Computed values

Ca2TeO5 (C2/c, no. 15) was studied in DFT-r2SCAN, where its electron effective mass m* equals 0.58 m_e.

Within DFT-r2SCAN, Sc8PdCu2 (C2/m, no. 12) is found to have a g(EF) of 0.60 per eV per atom.

Within r2SCAN+U, CsTi(SO4)2 (P-1) is found to have a magnitude of CQ(Ti) of 49.3 MHz, a frequency of the uppermost Ti NQR line of 10.5 MHz, a main component Vzz of the EFG tensor at S of -2.98 ×10²¹ V/m², a ηQ(S) of 0.44, a magnitude of CQ(S) of 5.01 MHz and a frequency of the uppermost S NQR line of 2.58 MHz.

Within DFT-r2SCAN, Ca2Pt2ZnIn3 (Cm, no. 8) is found to have a resistivity × MFP, worst axis of 24.9 ×10⁻¹⁶ Ω m².

Within DFT-r2SCAN, NbRh2Pd2 (Cmcm) is found to have a volume-specific absorption cross-section σ_abs/V of a small sphere in H₂O (400–700 nm) of 7.7 μm²/μm³ and a volume-specific absorption cross-section σ_abs/V of a small sphere in H₂O (700–1350 nm) of 3.0 μm²/μm³.

Within DFT-r2SCAN, La5Ni2Al3 (Cmcm, no. 63) is found to have an enthalpy of formation of -0.42 eV/atom.

Hf6C (P-31m, no. 162) was studied in DFT-r2SCAN, where its 11 component of the elastic stiffness tensor in Voigt notation equals 224 GPa, its 12 component of the elastic stiffness tensor in Voigt notation equals 68.4 GPa, its 13 component of the elastic stiffness tensor in Voigt notation equals 75.3 GPa, its 33 component of the elastic stiffness tensor in Voigt notation equals 232 GPa, its 44 component of the elastic stiffness tensor in Voigt notation equals 74.2 GPa and its 15 component of the elastic stiffness tensor in Voigt notation equals 4.7 GPa.

Sc2Pd5Al (Pbam) was studied in DFT-r2SCAN, where its resistivity × MFP, worst axis equals 21.3 ×10⁻¹⁶ Ω m².

C6H10HgO2 (P2_1/c, no. 14) was studied in r2SCAN+rVV10, where its enthalpy of formation equals -0.26 eV/atom.

Sr3NiIn3 (C2/m) was studied in DFT-r2SCAN, where its plasma energy ħω_p equals 3.05 eV, its root-mean-square Fermi velocity equals 4.47 ×10⁵ m/s, its ρλ equals 25.8 ×10⁻¹⁶ Ω m², its smallest intraband plasma frequency equals 1.53 eV, its Drude plasma energy (maximum over directions) equals 4.69 eV and its ρ0λ along the best axis equals 11.9 ×10⁻¹⁶ Ω m².

CrCoP2 (Pmc21) was studied in DFT-r2SCAN, where its volume per atom equals 12.0 Å^3/atom.

Within DFT-r2SCAN, CuScSe2 (C2/m, no. 12) is found to have an average Bader volume of Cu of 13.9 Å^3, an average Bader volume of Sc of 10.8 Å^3 and an average Bader volume of Se of 29.2 Å^3.

Within r2SCAN+rVV10, Cs2AgSnBr5 (Cmc2_1, no. 36) is found to have a mean net atomic charge of Cs from Bader analysis of 0.84 e, a mean net atomic charge of Ag from Bader analysis of 0.46 e, a mean net atomic charge of Sn from Bader analysis of 1.19 e and a mean net atomic charge of Br from Bader analysis of -0.66 e.

Within DFT-r2SCAN, LiGaSe2 (lithium gallium diselenide) (Pna2_1, no. 33) is found to have an enthalpy of formation of -1.06 eV/atom.

Within DFT-r2SCAN, Au2Pb (Fd-3m, no. 227) is found to have a reflectance at 450 nm of 61 %, a reflectance at 550 nm of 57 %, a reflectance at 633 nm of 58 % and a reflectance at 650 nm of 59 %.

C12H22O2 (P2_1, no. 4) was studied in DFT-HSE06, where its calculated direct band gap equals 6.16 eV and its calculated band gap with SOC equals 5.99 eV.